{"formula": "BaSr2Sn3O9", "sg": "P-3m1", "xc": "rigid-ion Morse (force field)", "remark": "doubtful: the cell and its end members may not have kept one structure", "mixing energy relative to BaSnO3 and SrSnO3 in the Pm-3m structure [meV atom⁻¹]": 1.406}